trigonal SrZnCdF6 (P312) | SevenNet-0 (machine-learned potential) | enthalpy of formation: -2.8 eV/atom
trigonal Y3N2 (P-3m1) | PBEsol | enthalpy of formation: -1.5 eV/atom
LaTaSi (P4/nmm) | PET-OMAD-S (machine-learned potential) | enthalpy of formation: -0.5 eV/atom
Sr6SSe3Te2 (C2/m) | AM05 (remark: doubtful: it includes the strain energy of another functional's geometry) | enthalpy of formation: -1.9 eV/atom
BaSrCa2Sb2O (I4mm) | rSCAN | enthalpy of formation: -1.9 eV/atom
orthorhombic TaCr2N (Cmmm) | SevenNet-l3i5 (machine-learned potential) (remark: doubtful: it relaxed to a cell whose proportions differ from the given one's by over 8%) | enthalpy of formation: -0.4 eV/atom
monoclinic AuSnIn2 (Pm) | PBEsol | enthalpy of formation: -0.1 eV/atom
Al3P2As (I-4m2) | LDA | enthalpy of formation: -0.6 eV/atom
tetragonal ScSi2NbO8 (I-4) | r2SCAN+rVV10 | enthalpy of formation: -3.2 eV/atom
hexagonal LaPd2Al (P63/mmc) | r2SCAN | enthalpy of formation: -0.9 eV/atom
tetragonal Sc3Rh2Pt (P4/mmm) | rev-vdW-DF2 | enthalpy of formation: -1.1 eV/atom
tetragonal Cu2HgSiSe4 (I-42m) | r2SCAN+SOC (remark: doubtful: it includes the strain energy of another functional's geometry) | enthalpy of formation: -0.4 eV/atom
monoclinic SnHg2TeSSe (P21) | WC (remark: doubtful: it includes the strain energy of another functional's geometry) | enthalpy of formation: -0.2 eV/atom
trigonal Ca2SrO3 (P-3m1) | r2SCAN | enthalpy of formation: -3.1 eV/atom
monoclinic La2AuZn (Pm) | r2SCAN | enthalpy of formation: -0.6 eV/atom
rhombohedral Hf3Sb2 (R-3m) | r2SCAN | enthalpy of formation: -0.4 eV/atom
cubic K2NaSb (F-43m) | LDA | enthalpy of formation: -0.5 eV/atom
TiTaCu (P4/nmm) | r2SCAN | enthalpy of formation: -0.1 eV/atom
Ir7Ga (Fm-3m) | LDA (remark: doubtful: it includes the strain energy of another functional's geometry) | enthalpy of formation: -0.1 eV/atom
tetragonal Nb3Sc2Zn (P4/mmm) | r2SCAN+SOC | enthalpy of formation: 0.1 eV/atom
YVO4 (I41/amd) | LDA | enthalpy of formation: -3.4 eV/atom
Ti2InN (R3m) | rSCAN | enthalpy of formation: -1.2 eV/atom
tetragonal AuAg2In (I-4m2) | PET-OMat-S (machine-learned potential) | enthalpy of formation: -0.1 eV/atom
orthorhombic MoAl2 (Cmmm) | r2SCAN | enthalpy of formation: -0.2 eV/atom